- Ba2Nb5V3O11N (space group Amm2): r2SCAN meta-GGA magnetization M 0.00 μ_B/atom
- orthorhombic Be3 Po1 Te2 (space group Imm2): r2SCAN+rVV10 magnetization M 0.00 μ_B/atom
- orthorhombic Ge1 Nb5 Sb1 Ti1 (space group Pmm2): r2SCAN meta-GGA magnetization M 0.00 μ_B/atom
- monoclinic P8 Pd5 S2 (space group P2$_{1}$/c): rev-vdW-DF2 magnetization M 0.00 μ_B/atom